{"compound": "tetragonal Y₂ZnAl intermetallic", "space_group": "P4/mmm", "method": "DFT (PBEsol)", "lattice constant a [Å]": 3.517, "length of lattice vector c [Å]": 7.203, "density [g cm⁻³]": 5.035, "mean nearest-neighbour (NN) spacing [Å]": 3.057}
{"compound": "Zr4Te5S", "space_group": "C2/m", "system": "-3% biaxial strain in the (010) plane", "method": "r2SCAN meta-GGA", "maximum first-shell S–neighbour separation r_max [Å]": 2.585, "(010) out-of-plane strain [%]": 1.761}
{"compound": "trigonal PbSrH₂O₂ClBr", "space_group": "P3m1", "system": "-0.8% uniaxial strain parallel to [11-20]", "method": "r2SCAN meta-GGA", "mean atomic volume [A^3/atom]": 19.4}
{"compound": "monoclinic W₄CuAgGa₂ intermetallic", "space_group": "Pm", "system": "-1.5% (001) biaxial strain", "method": "HSEsol", "mean atomic volume [A^3/atom]": 14.9}